Compound & Method & Remark & Work of separation [J/m²] \\
\hline
NiMnSb(110) [F-43m] deposited on InGaP$_2$(100) [P-4m2] [zincblende (110)] & r2SCAN+rVV10 & this method failed a lab check: work of separation & 2.05 \\